C2MoTi(100) [No. 141] was studied in DFT (r2SCAN), where its surface energy γ equals 1.4 J/m². The (11-1) surface of SiNOF5 [P1] was studied in r2SCAN+rVV10 (remark: may be polar), where its surface energy γ equals 0.2 J/m². Within DFT (r2SCAN), CaO4W(010) [No. 12] is found to have a surface energy γ of 0.4 J/m². Within r2SCAN+rVV10, Ge5S18(11-1) [No. 3] is found to have a surface energy γ of 0.3 J/m². As3O6Sb(100) [No. 7] was studied in DFT (r2SCAN), where its surface energy γ equals 0.5 J/m². Co4MnY(213) [No. 119] was studied in DFT (r2SCAN), where its surface energy γ equals 2.0 J/m². Within DFT (r2SCAN), Ga12N14O2Zn5(010) [No. 58] (remark: may be polar) is found to have a surface energy γ of 1.1 J/m². The (210) surface of CoNiBe2 [P4/mmm] (no spin) was studied in DFT (r2SCAN), where its surface energy γ equals 3.2 J/m². PtSr2(100) [No. 140] was studied in DFT (r2SCAN), where its surface energy γ equals 0.4 J/m². cubic CrN(121) was studied in DFT (r2SCAN), where its surface energy γ equals 2.8 J/m². Within DFT (r2SCAN), the (111) surface of GdBiFe2O6 [Pm] (remark: may be polar) is found to have a surface energy γ of 1.1 J/m². BaCa4Ge2N6(001) [No. 12] was studied in DFT (r2SCAN) (remark: may be polar), where its surface energy γ equals 1.6 J/m². sillenite-type AlBi12O20(111) was studied in DFT (r2SCAN), where its surface energy γ equals 0.5 J/m². Mg2OSc2(111) [No. 227] was studied in r2SCAN+rVV10, where its surface energy γ equals 1.0 J/m². O12Sr4Ta3V(210) [No. 229] was studied in DFT (r2SCAN), where its surface energy γ equals 1.4 J/m². Within DFT (r2SCAN), Al2HfSi(110) [No. 139] is found to have a surface energy γ of 1.5 J/m². Within DFT (r2SCAN), As2MoTa(10-10) [No. 187] is found to have a surface energy γ of 1.9 J/m². Within DFT-PBEsol, N3ScZr3(101) [No. 8] is found to have a surface energy γ of 1.8 J/m². Within DFT (r2SCAN), the (100) surface of LaPt2Si2 [I4/mmm] is found to have a surface energy γ of 1.2 J/m². Within DFT (r2SCAN), Co3Ni(211) [No. 221] is found to have a surface energy γ of 2.6 J/m². Within DFT (r2SCAN), Ga2Se5(010) [No. 58] (remark: may be polar) is found to have a surface energy γ of 0.7 J/m². S8SeTa3(203) [No. 11] was studied in r2SCAN+rVV10, where its surface energy γ equals 0.2 J/m². Within DFT (r2SCAN), CdHgMg2S4(010) [No. 25] is found to have a surface energy γ of 0.6 J/m². Within r2SCAN+rVV10, SSeTl2(100) [No. 69] (remark: may be polar) is found to have a surface energy γ of 0.6 J/m².